Compound & Case & Method & Remark & Ga 1s BE shift (initial state only) vs. mean Ga BE of the defect-free film [eV] & Initial-state Ga 1s core-level binding energy shift relative to the same atom in the defect-free structure [eV] \\
\hline
amorphous InGaZnO4 of low density (4.75 g/cm³) & Ga atom (bonded to 4 O; 3.38 Å from the defect) at interstitial H (charge +1; as a hydroxyl; nearest metals Ga at 2.4 Å, Zn at 2.6 Å, Ga at 3.2 Å, In at 3.2 Å and Ga at 3.4 Å) & r²SCAN & not checked against measurements; a learned potential made the glass; includes a lasting rearrangement of the glass; without the cell's charged background, about 0.2 eV higher per unit of positive charge; with the core hole its sign may differ & -0.09 & -0.06 \\